Compound & Symmetry & Functional & Formation energy [eV per atom] \\
\hline
Ta₃InS₆ & P-62m & r2SCAN+rVV10 & -1.1 \\